DFT results

| Formula | System | Functional | Remark | Result |
|---|---|---|---|---|
| cubic HfC(100)/tetragonal Rb2HgO2(001) junction | - | r²SCAN+rVV10 | this method failed a lab check: work of separation | work of interfacial separation 0.29 J/m² |
| cubic LaPb3(100)/cubic FeNi3(100) junction | - | r²SCAN+rVV10 | - | work of interfacial separation 2.98 J/m²; shortest film–substrate distance 2.71 Å; contact potential difference Φ(film) − Φ(substrate) -1.42 eV |
| cubic BN(110)/tetragonal BaMoO4(112) heterojunction | - | r²SCAN+rVV10 with HSE06 band edges | - | barrier height for holes going from the film to the substrate 1.58 eV; barrier height for electrons going from the substrate to the film 1.85 eV |
| t-HfO2(100)/zircon-type HfSiO4(101) junction | - | r²SCAN+rVV10 | - | work of interfacial separation 2.61 J/m²; shortest film–substrate distance 2.01 Å; interface dipole 0.19 eV |
| GaN(0001)–HfC interface | - | r²SCAN with HSE06 band edges | this method failed its lab check | n-type barrier height 1.10 eV; p-type barrier height 2.05 eV |
| a-Al2Hf2O7/single-layer WSe2 gate stack | - | dielectric-dependent PBE0 | a learned potential made the glass; this method failed its lab check | calculated forbidden gap width of the dielectric 6.642 eV |
| P4/nmm LaCuOSe(100) on P-421m BaTe3(100) | - | r²SCAN+rVV10 with HSE06 band edges | - | barrier height for holes going from the film to the substrate 0.63 eV; barrier height for electrons going from the substrate to the film 1.87 eV |
| orthorhombic ZrTe5(010)/hexagonal MoP(10-11) junction | - | r²SCAN+rVV10 | - | work of interfacial separation 0.87 J/m²; shortest film–substrate distance 2.64 Å; contact potential difference Φ(film) − Φ(substrate) 0.12 eV |
| tetragonal Sn(101)/cubic Rb2PtCl6(111) junction | - | r²SCAN+rVV10 | - | shortest film–substrate distance 3.00 Å; interface dipole -0.70 eV |
| crystalline Ir3Al/a-HfSiO4 interface, with 7 O/nm² at the interface | - | r²SCAN with HSE06 band edges | a learned potential made the glass; doubtful | p-type barrier height 3.525 eV |
| a-Si0.6Al0.4O1.1N0.47/4H-SiC gate stack | - | r²SCAN with hybrid band edges | a learned potential made the glass | hole tunneling barrier 1.427 eV |
| cubic CuBr(110)/tetragonal ZnSiAs2(110) heterojunction | - | r²SCAN+rVV10 with HSE06 band edges | this method missed its lab check | barrier height for holes going from the film to the substrate -0.50 eV; barrier height for electrons going from the substrate to the film -0.01 eV |
| P6422 TaSi2(10-10) on Fm-3m SrSe(100) | - | r²SCAN+rVV10 with HSE06 band edges | this method failed a lab check: a barrier's change between two metals on one substrate | n-type barrier height 0.61 eV; p-type barrier height 2.33 eV |
| hexagonal TaSi2(0001)/monoclinic Y2SiO5(11-1) junction | - | r²SCAN+rVV10 | - | shortest film–substrate distance 1.91 Å; interface dipole 1.95 eV |
| junction between Zn0.6875Cd0.3125S0.4375Se0.5625 and Cd0.1875Mg0.8125S on GaAs(001) | - | HSE06 + SOC | - | barrier height for electrons going from the first layer to the second layer 0.487 eV; barrier height for holes going from the first layer to the second layer 1.184 eV; calculated Eg(first layer) 2.218 eV; calculated Eg(second layer) 3.889 eV |
| largely disordered LuZr/a-HfO2 interface, with 7 O/nm² at the interface | - | r²SCAN with HSE06 band edges | a learned potential made the glass; doubtful | p-type barrier height 4.583 eV |
| film of Ru(0001) on Al2O3(01−12) (corundum structure) | - | r²SCAN+rVV10 with HSE06 band edges | - | n-type barrier height 4.19 eV |
| 3C-SiC(110)–Ta3B4 interface | - | DFT-r2SCAN | - | interfacial energy γ 3.15 J/m² |
| P21/c Sr2B2O5(001) on Fddd Sc2Se3(001) | - | r²SCAN+rVV10 with HSE06 band edges | - | barrier height for holes going from the film to the substrate -3.25 eV; barrier height for electrons going from the substrate to the film 1.67 eV |
| film of Be(0001) on MoB2(01−12) (rhombohedral MoB2 structure) | - | r²SCAN+rVV10 | - | work of separation (WoS) 3.09 J/m²; work of adhesion Wad (at most 2γ_metal) 3.09 J/m²; angle of contact 57 degrees; interfacial distance 1.64 Å |
| a-SiO2/largely crystalline HfO2 with a layer of (Ho,Tl)Ox, Ho:Tl = 50:50 | - | DFT-r2SCAN | a learned potential made the glass | threshold voltage shift ΔVth -0.807 V; additional thickness 2.531 Å; relative energy per cation (crystalline oxide = 0) -0.308 eV |
| film of Au(001) on WC-ended W2C(110) (ζ-Fe2N structure) | - | r²SCAN+rVV10 | - | work of separation (WoS) 2.87 J/m²; work of adhesion Wad (at most 2γ_metal) 2.79 J/m²; angle of contact 0 degrees; interfacial distance 1.61 Å |
| AlGaAs2(110)–Mo interface | - | DFT-r2SCAN | - | interfacial energy γ 1.38 J/m² |
| Ge substituting for Si at the Mo(110)/4H-SiC(0001) interface | 1.22×10¹⁴ per cm² | DFT-HSE06 | the cell has a built-in field; an idealized interface; the same calculation in r2SCAN failed its lab check on Si and Ge | ΦBn 2.00 eV; p-type Schottky barrier height 1.14 eV |